[at 0 K, r2SCAN] TlPbF₃ [R3c]: largest clamped Pockels coefficient r = 5.10 pm/V, clamped n³r in the best direction = 33.3 pm/V, largest clamped n³r over the permittivity along the field = 1.86 pm/V